Calculated properties

a Σ3(112) grain boundary in W with S for its roomy atom, in a 4-fold cell; PET-MAD (a learned potential); grain boundary segregation energy per defect: -0.285 eV; excess volume: 0.373 Å
hop of one beryllium atom along the Si¹⁺–O–Si⁴⁺ linkage at the interface of (110)-oriented silicon with SiO2 (model C, crossing path 10, Si–O–Si angle of 135°); PET-MAD (a learned potential); formation energy E_f relative to the atom in bulk crystalline Si: -0.188 eV; activation energy for migration: 1.31 eV